DFT results

## BaVPO6 [P312]
PBEsol+DMFT results
maximum PM-phase persistent d-shell moment: 0.000 μ_B
instantaneous d-shell moment (maximum over sites): 1.433 μ_B

## AcZn2VN4 [I-42m], [001] axis strained uniaxially by -1%
r2SCAN+rVV10+SOC results
volume: 13.0 Å3/atom